Within r2SCAN+rVV10, the (10-10) surface of La3ZnAlSeS6 [P63] is found to have an ionisation potential from a semi-local functional of 5.56 eV and an E_vac − E_CBM (semilocal DFT) of 3.07 eV.